PBE+D3(BJ) predicts that the neutral sulfur vacancy (next to 3 Hf) in ordered Hf0.5Zr0.5S2 (space group P-3m1, #164) (24-atom supercell at +1.5% (0001) epitaxial strain) (remark: doubtful: the moment doesn't fit the electron count, so bands are partly filled on this k-mesh) has a net spin moment of the cell of 1.091 μB and a largest spin moment on one atom of 0.152 μB.

PBE+D3(BJ) gives an antimony substitutional on tin in hafnium tin sulfide HfSnS4 (space group P3m1, #156) (x_Sb = 25%) (remark: doubtful) a net spin moment of the cell of 0.093 μB and a largest spin moment on one atom of 0.014 μB.

LDA gives a carbon substitutional on nitrogen (site 1 of 2) in beta-silicon nitride (substitution level 1/16) (remark: doubtful: the moment doesn't fit the electron count, so bands are partly filled on this k-mesh) a net spin moment of the cell of 0.500 μB and a largest spin moment on one atom of 0.260 μB.

PBEsol predicts that a neutral P interstitial in AlIn3P4 (space group P-43m) (32-atom cell) has a net spin moment of the cell of 0.981 μB and a largest spin moment on one atom of 0.175 μB.

LDA predicts that neutral arsenic on the indium site in ordered In0.5Ga0.5P0.5As0.5 (space group P3m1, #156) (36 atoms per supercell) (remark: doubtful) has a net spin moment of the cell of 0.242 μB and a largest spin moment on one atom of 0.075 μB.

HSE06 predicts that a nitrogen substitutional on carbon (site 2 of 3) in 6H-silicon carbide (x_N = 4.17%) (remark: doubtful) has a net spin moment of the cell of 0.500 μB and a largest spin moment on one atom of 0.008 μB.

LDA predicts that O substituting for F in rutile MgF2 (space group P42/mnm) (under -2.4% of biaxial strain in the (001) plane, 25% O) has a net spin moment of the cell of 1 μB and a largest spin moment on one atom of 0.755 μB.

PBEsol gives Te substituting for Sb in Na9Sb2P (space group C2/m) (1 in 4) (remark: doubtful) a net spin moment of the cell of 0.332 μB and a largest spin moment on one atom of 0.008 μB.

PBE gives the neutral arsenic vacancy in ordered AlP0.8As0.2 (space group I-4, #82) (40 atoms per supercell) a net spin moment of the cell of 0.998 μB and a largest spin moment on one atom of 0.037 μB.

LAK predicts that the neutral lanthanum vacancy in LaSi2TaO8 (space group I-4m2, #119) (48 atoms per supercell) has a net spin moment of the cell of 3 μB and a largest spin moment on one atom of 0.268 μB.

r²SCAN+rVV10 predicts that Ga substituting for Sn in SnPS3 (space group R-3) (1 in 6) has a net spin moment of the cell of 1 μB and a largest spin moment on one atom of 0.302 μB.

PBEsol predicts that a hydrogen substitutional on oxygen in rock-salt zinc(II) oxide (space group Fm-3m, #225) (x_H = 25%) (remark: doubtful) has a net spin moment of the cell of 0.150 μB and a largest spin moment on one atom of 0.019 μB.